Computed values

LiNO3 in R32 was studied in HSE06, where its calculated band gap equals 4.9 eV. Within LDA, the W-Mn-Fe-Al compound WMnFeAl in F-43m is found to have a ΔH_f of -0.3 eV per atom. orthorhombic tungsten(VI) oxide in Pbcn (-1% uniaxial deformation along [100]) was studied in CHGNet 0.3.0 (machine-learned potential), where its E_strained − E_unstrained equals 0.704 meV per atom and its applied uniaxial stress (σ > 0 for tension) equals -1.444 GPa. La2Ge2S in R-3m was studied in LDA, where its density of electronic states g(E) within roughly 0.2 eV on either side of the Fermi level equals 0.354 states/eV per atom.